DFT results

Within HSE06 hybrid DFT, Hf₆MnAs₂ (P6̄2m, no. 189) (remark: doubtful) is found to have a magnetic moment of 0.4 μ_B/atom.
Within r2SCAN+rVV10, Ag2Co2TeO6 (C2/m) is found to have a magnetic moment of 0.5 μ_B/atom.
Within r2SCAN meta-GGA, Rb2VBr5 (I4mm) (-1.6% uniaxial strain along [001]) is found to have a magnetic moment of 0.2 μ_B/atom.
Within GGA-PBEsol, MgCdCo2Ni2In2 (P-4m2) is found to have a magnetic moment of 0.1 μ_B/atom.
Within GGA-PBEsol, FePt2Rh (I-4m2) is found to have a magnetic moment of 0.9 μ_B/atom.
FeAl (Pm-3m) was studied in v2-sregTM, where its magnetic moment equals 0.3 μ_B/atom.
Within r2SCAN+rVV10, MnGeI₄ (C2/m, no. 12) is found to have a magnetic moment of 0.8 μ_B/atom.
Within r2SCAN meta-GGA, FeMn₂Si₂ (Immm, no. 71) (on the lattice of FeTi2Si2) is found to have a magnetic moment of 1.6 μ_B/atom.
MgMn4Ga3 (R-3m) was studied in GGA-PBEsol, where its magnetic moment equals 1.1 μ_B/atom.
Co₄P₆N₁₂O (I4̄3m, no. 217) was studied in BEEF-vdW (remark: not the ground state), where its magnetic moment equals 0.5 μ_B/atom.
Ta₂VSnSe₈ (P3m1, no. 156) (-3% uniaxial strain along [11-20]) was studied in r2SCAN meta-GGA, where its magnetic moment equals 0.1 μ_B/atom.
Pd₅Ni₇ (Cmmm, no. 65) was studied in r2SCAN meta-GGA, where its magnetic moment equals 0.6 μ_B/atom.
Within HLE17, Hf₃NbCu₄ (P4/mmm, no. 123) (remark: doubtful) is found to have a magnetic moment of 0.2 μ_B/atom.
Within AM05, potassium tetrafluoronickelate(II) (K₂NiF₄) (I4/mmm, no. 139) (remark: not the ground state) is found to have a magnetic moment of 0.3 μ_B/atom.
Mn₂CoInN (P4/mmm, no. 123) (+2% biaxial strain in the (001) plane) was studied in r2SCAN meta-GGA, where its magnetic moment equals 1.4 μ_B/atom.
Ca₂CrO₃I (P4/nmm, no. 129) (on the lattice of Ca2CrO3Br) was studied in DFT-LDA, where its magnetic moment equals 0.4 μ_B/atom.
C₆H₁₈Cr₂N₁₂ (R3̄, no. 148) (at 1 GPa) was studied in HSE06 hybrid DFT, where its magnetic moment equals 0.2 μ_B/atom.
Within WC, KLaFeCl6 (P312) is found to have a magnetic moment of 0.4 μ_B/atom.
Within HSE06 hybrid DFT, terbium monotelluride (TbTe) (Fm3̄m, no. 225) (+1% biaxial strain in the (110) plane) is found to have a magnetic moment of 3.1 μ_B/atom.
MnFeIr₂Co₂Ga₂ (P4̄m2, no. 115) was studied in GGA-PBEsol, where its magnetic moment equals 1.1 μ_B/atom.
Within vdW-DF-cx, ScNbMnFe (P-43m) is found to have a magnetic moment of 0.1 μ_B/atom.
Within HISS, VCo₅Al₂ (R3̄m, no. 166) (remark: doubtful: the run may have ended in a false, metastable or unconverged electronic or spin state) is found to have a magnetic moment of 0.3 μ_B/atom.
Cr4AgZnO8 (F-43m) was studied in HSE06 hybrid DFT, where its magnetic moment equals 0.8 μ_B/atom.
Within rSCAN, MnFePtNi (P4mm, no. 99) (at 6 GPa) (remark: not the ground state) is found to have a magnetic moment of 2.0 μ_B/atom.
Within MS-PBEl, VRhCoPt (Pmmm, no. 47) (remark: doubtful) is found to have a magnetic moment of 0.2 μ_B/atom.
MnCo2Al2Ga2 (F222) was studied in GGA-PBEsol, where its magnetic moment equals 0.2 μ_B/atom.
Within r2SCAN meta-GGA, In₂PbFeCl₆ (R3̄, no. 148) (-2.4% uniaxial strain along [11-20], other dimensions held) is found to have a magnetic moment of 0.4 μ_B/atom.
Within DFT-LDA, Heusler MnNi₂Sb (Fm3̄m, no. 225) (+1% uniaxial strain along [001]) is found to have a magnetic moment of 1.0 μ_B/atom. Experimentally, unstrained MnNi2Sb (L2_1, Fm-3m) has a saturation moment per atom of 0.88 μB.
Within optB88-vdW, TiVAl (I4mm, no. 107) is found to have a magnetic moment of 0.2 μ_B/atom.
Ni₅Al₃ (P3m1, no. 156) was studied in AM05+SOC, where its magnetic moment equals 0.2 μ_B/atom.
Within HSE12s, Pu₂SOH₂ (P4̄m2, no. 115) is found to have a magnetic moment of 1.7 μ_B/atom.
CoIr4Fe3 (I4/mmm) was studied in rev-vdW-DF2, where its magnetic moment equals 0.7 μ_B/atom.